Calculated properties

According to HSE06 + SOC, NbRhSn half-Heusler has a S (undoped, 900 K) of -294 μV/K.